La2SnO5 in Pnma, No. 62, electrons by HSE06 + spin-orbit coupling -> maximum PF/τ at room temperature 2.8 ×10¹⁰ W/(m K² s), maximum PF/τ at 600 K 7.3 ×10¹⁰ W/(m K² s), maximum PF/τ at 900 K 12 ×10¹⁰ W/(m K² s)
PbS in Pnma, No. 62, holes by HSE06 + spin-orbit coupling -> maximum PF/τ at room temperature 13 ×10¹⁰ W/(m K² s), maximum PF/τ at 600 K 41 ×10¹⁰ W/(m K² s), maximum PF/τ at 900 K 77 ×10¹⁰ W/(m K² s)
Cd(OH)Cl in P63mc, electrons by r2SCAN + spin-orbit coupling -> maximum PF/τ at room temperature 2.4 ×10¹⁰ W/(m K² s), maximum PF/τ at 600 K 6.5 ×10¹⁰ W/(m K² s), maximum PF/τ at 900 K 12 ×10¹⁰ W/(m K² s)
Cu2GaAlS4 in I-42m, No. 121, electrons by HSE06 + spin-orbit coupling -> maximum PF/τ at room temperature with a Seebeck coefficient of at least 100 μV/K in magnitude 2.0 ×10¹⁰ W/(m K² s), maximum PF/τ at 600 K with a Seebeck coefficient of at least 100 μV/K in magnitude 6.0 ×10¹⁰ W/(m K² s), maximum PF/τ at 900 K with a Seebeck coefficient of at least 100 μV/K in magnitude 27 ×10¹⁰ W/(m K² s)